{"compound": "amorphous InGaZnO4", "system": "O atom (bonded to 1 In, 1 Ga and 2 Zn at 1.83 to 2.32 Å), defect-free, quenched sample 4", "method": "r²SCAN with semicore states", "remark": "such values missed their lab check; a learned potential made the glass", "quadrupole coupling C_Q of ¹⁷O [MHz]": -2.80}